Calculations on C incorporated on the O sublattice in Ga2O3 (gallium oxide) (space group Pbcn) (8d site (0.15, 0.39, 0.4)) with DD-RSH-CAM (remark: further charges may be stable) yield a trap level E_t − E_v (4+/-) of 3.89 eV, a trap depth E_c − E_t (4+/-) of 1.56 eV, a trap level E_t − E_v (-/2-) of 4.62 eV and a trap depth E_c − E_t (-/2-) of 0.83 eV.

With r²SCAN+rVV10, we obtain for the (100) surface of InPSe2S2 (space group C2) (ending in S over Se, from the bulk band edges) a CBM depth below vacuum of 4.17 eV.

Calculations on Cu and Fe on each other's sites in FeRh4CuIn2 (space group P4/mmm) (charge: 0) with r²SCAN yield a swap energy ΔE_swap for two nearby atoms of 0.01 eV.

With r²SCAN, we obtain for IrScGe (101) (space group Pnma) (terminated by ScGe over Sc) a work function of 3.55 eV.

Calculations on Al incorporated on the Sn sublattice in SnSrTeO6 (space group P312) with r²SCAN with HSE06 band edges (remark: further charges may be stable) yield a zero-phonon line energy E_ZPL for capture of an electron by the defect with charge 0 of 2.73 eV, an E_rel (e⁻ capture at q = 0) of 1.71 eV, an avg. phonon energy (e⁻ capture at q = 0) of 66 meV, a lower bound to the Huang-Rhys S factor for electron capture at a centre in charge state 0 of 25.8, a classical NMP barrier (e⁻ capture, initial charge state 0) of 0.15 eV and an emission maximum assuming radiative electron capture by a center of charge 0 of 1.03 eV.

Calculations on Mg incorporated on the In sublattice in InN (indium nitride) (space group F-43m) with r²SCAN with HSE06 band edges yield a trap level E_t − E_v (0/-) of 0.15 eV and a trap depth E_c − E_t (0/-) of 0.32 eV. When InN (P63mc) is measured, the defect level above the valence band is 0.06 eV (for Mg, acceptor) and the defect level above the valence band is 0.1 eV (for Mg, acceptor, Mg on In site, approximate value).

Calculations on the (100) surface of BaLu2O4 (space group Fd-3m) (ending in half a plane of Ba over 2 O, from the bulk band edges) with HSE yield a CBM depth below vacuum of 0.59 eV.

With r²SCAN, we obtain for a neutral Mg vacancy in MgS (space group F-43m) (Mg-rich) an unrelaxed formation energy E_f of 6.84 eV and a total magnetic moment change ΔM of 2 Bohr magnetons.